With DFT-LDA, we obtain for a neutral Sn vacancy (site 3 of 4) in trigonal VSn4S5Se5 (P3m1) (supercell of 45 atoms) a density of states within about 0.4 eV of the Fermi energy of 0.517 states/eV per atom, a spin polarisation near the Fermi level of 31.51 % and a total spin moment per cell of 3.258 Bohr magnetons.
Calculations on a substitutional Si impurity at the C site (next to 6 Ti) in rhombohedral Zr2WTi2C5 (R-3m) (1 of 20 replaced) with r2SCAN+SOC yield a density of states within about 0.4 eV of the Fermi energy of 0.243 states/eV per atom.
With DFT-LDA, we obtain for trigonal Ba3ScBi2O9 (P-3m1) a density of states within about 0.4 eV of the Fermi energy of 0.108 states/eV per atom.
Calculations on PdCu3N (Pm-3m) with BEEF-vdW yield a density of states within about 0.4 eV of the Fermi energy of 0.132 states/eV per atom.
Calculations on orthorhombic Sr2Pd3InGe4 (C222) with r2SCAN+SOC yield a density of states within about 0.4 eV of the Fermi energy of 0.404 states/eV per atom.
With r2SCAN+SOC, we obtain for a substitutional Li impurity at the Ga site in hexagonal Cu6ZnGa (P-6m2) (1 of 6 replaced) a density of states within about 0.4 eV of the Fermi energy of 0.284 states/eV per atom.
With MS-PBEl, we obtain for a neutral Mo vacancy in trigonal TiV2MoN4 (P3m1) (supercell of 32 atoms) a density of states within about 0.4 eV of the Fermi energy of 0.463 states/eV per atom.
With GGA-PBEsol, we obtain for a substitutional Pt impurity at the Ru site in orthorhombic TaRuRhNi (Pmmm) (1 of 8 replaced) a density of states within about 0.4 eV of the Fermi energy of 0.793 states/eV per atom.
With HSE12s, we obtain for tetragonal Au12AgZn3 (P4/mmm) a density of states within about 0.4 eV of the Fermi energy of 0.228 states/eV per atom.
Calculations on a substitutional Al impurity at the Zn site (site 3 of 3) in tetragonal Ca2Zn4Ga3Si (P-4m2) (1 of 12 replaced) with r²SCAN yield a density of states within about 0.4 eV of the Fermi energy of 0.283 states/eV per atom.
With GGA-PBEsol, we obtain for a substitutional Ge impurity at the Ga site (next to 12 Ga) in cubic AgGa7 (Fm-3m) (1 of 28 replaced) (remark: doubtful) a density of states within about 0.4 eV of the Fermi energy of 0.410 states/eV per atom.
With vdW-DF2, we obtain for a substitutional Pt impurity at the Pd site in L12 VPd3 (1 of 24 replaced) a density of states within about 0.4 eV of the Fermi energy of 1.053 states/eV per atom, a spin polarisation near the Fermi level of 71.92 % and a max. atomic spin moment m_s of 1.346 Bohr magnetons.
Calculations on TiMo2VS8 (P3m1) with v2-sregTM yield a density of states within about 0.4 eV of the Fermi energy of 0.214 states/eV per atom, a spin polarisation near the Fermi level of -21.64 % and a max. atomic spin moment m_s of 0.870 Bohr magnetons.
Calculations on a neutral Pd vacancy in tetragonal Pd2AuSn (P4/mmm) (supercell of 32 atoms) with r²SCAN yield a density of states within about 0.4 eV of the Fermi energy of 0.472 states/eV per atom.
With r²SCAN, we obtain for a neutral native O interstitial in rhombohedral Sc8C3Se3O (R-3m) (supercell of 30 atoms) a density of states within about 0.4 eV of the Fermi energy of 0.318 states/eV per atom.
With optB86b-vdW, we obtain for rhombohedral Y2Pt6Si (R-3m) a density of states within about 0.4 eV of the Fermi energy of 0.350 states/eV per atom.
Calculations on ScPt5As (P4/mmm) with r²SCAN (remark: doubtful: the average over energy may be far from the value at the Fermi level itself, and can even change the other way) yield a density of states within about 0.4 eV of the Fermi energy of 0.244 states/eV per atom.
With DFT-LDA, we obtain for tetragonal Ba4In2O (I41/amd) a density of states within about 0.4 eV of the Fermi energy of 0.382 states/eV per atom.
Calculations on a substitutional As impurity at the Si site in cubic V6RhSi (Pm-3) (1 of 4 replaced) with GGA-PBEsol yield a density of states within about 0.4 eV of the Fermi energy of 1.146 states/eV per atom.
With DFT-LDA, we obtain for a neutral Ag vacancy (site 2 of 3) in tetragonal Ag3Cu (P4/nmm) (supercell of 32 atoms) a density of states within about 0.4 eV of the Fermi energy of 0.286 states/eV per atom.
Calculations on neutral Cu on the Al site (8-fold site) in orthorhombic SrCu2Al3 (Cmcm) (supercell of 24 atoms) with GGA-PBEsol yield a density of states within about 0.4 eV of the Fermi energy of 0.326 states/eV per atom.
Calculations on Re substituting for Pt in PtTe2 (P-3m1) (1 in 9) with r²SCAN yield a density of states within about 0.4 eV of the Fermi energy of 0.383 states/eV per atom.
With DFT-LDA, we obtain for neutral Ta on the Fe site in cubic Ta3Fe (Pm-3n) (supercell of 32 atoms) a density of states within about 0.4 eV of the Fermi energy of 0.829 states/eV per atom.
With MS-B86bl, we obtain for neutral Zn on the Si site in tetragonal CaZn2AlSi (I-4m2) (supercell of 25 atoms) a density of states within about 0.4 eV of the Fermi energy of 0.256 states/eV per atom.